First-principles data

Within r2SCAN, a He interstitial defect (He_i) in orthorhombic TiSi (Pnma, #62) (in a 1 bar helium atmosphere, barring compound formation) (remark: not checked against measurements) is found to have a log10 of the helium solubility (atoms per host atom) at 100 °C of -59.4, a log10 of the helium solubility (atoms per host atom) at 400 °C of -35.6 and a log10 of the helium solubility (atoms per host atom) at 800 °C of -24.6. Within RPBE on rescaled r²SCAN geometries, a He interstitial defect (He_i) in hexagonal VSi2 (P6222, #180) (in a 1 bar helium atmosphere, barring compound formation) (remark: not checked against measurements) is found to have a log10 of the helium solubility (atoms per host atom) at 100 °C of -77.2, a log10 of the helium solubility (atoms per host atom) at 400 °C of -45.6 and a log10 of the helium solubility (atoms per host atom) at 800 °C of -30.9. Within RPBE on rescaled r²SCAN geometries, a He interstitial defect (He_i) in cubic RuSi (Pm-3m, #221) (in a 1 bar helium atmosphere, barring compound formation) (remark: not checked against measurements) is found to have a log10 of the helium solubility (atoms per host atom) at 100 °C of -88.6, a log10 of the helium solubility (atoms per host atom) at 400 °C of -51.7 and a log10 of the helium solubility (atoms per host atom) at 800 °C of -34.6. Within PBEsol on rescaled r²SCAN geometries, a He interstitial defect (He_i) in cubic Al (Fm-3m, #225) (in a 1 bar helium atmosphere, barring compound formation) (remark: not checked against measurements) is found to have a log10 of the helium solubility (atoms per host atom) at 100 °C of -52.2, a log10 of the helium solubility (atoms per host atom) at 400 °C of -31.5 and a log10 of the helium solubility (atoms per host atom) at 800 °C of -21.8. Within RPBE on rescaled r²SCAN geometries, a He interstitial defect (He_i) in cubic Mo3Al (Pm-3n, #223) (in a 1 bar helium atmosphere, barring compound formation) (remark: not checked against measurements) is found to have a log10 of the helium solubility (atoms per host atom) at 100 °C of -76.2, a log10 of the helium solubility (atoms per host atom) at 400 °C of -45.0 and a log10 of the helium solubility (atoms per host atom) at 800 °C of -30.4.